DFT results

[HSE06 on r2SCAN geometries] amorphous gallium zinc oxide with an atomic Ga:Zn ratio of 1:5, H that isn't a hydroxyl's at an O vacancy holding one H (charge 0; with one electron trapped on metals) (remark: not checked against measurements; a learned potential made the glass; such forms are almost never the stable ones; most sites may ionize in a larger cell; some sites aren't minima in HSE06): isotropic ¹H hyperfine coupling (mean over 25 sites) = 63 MHz, isotropic ¹H hyperfine coupling (lowest of 25 sites) = 3.0 MHz, isotropic ¹H hyperfine coupling (highest of 25 sites) = 205 MHz, scatter (1σ) of the isotropic ¹H hyperfine coupling (over 25 sites) = 65 MHz, isotropic ¹H hyperfine coupling (mean over the 4 sites where it's bonded to 1 Ga and 1 Zn) = 90 MHz, isotropic ¹H hyperfine coupling (mean over the 15 sites where it's bonded to 2 Zn) = 63 MHz